| Crystal | Symmetry | Method | Computed band gap [eV] |
|---|---|---|---|
| GaAl2P3 | Cc | PBEsol | 1.52 |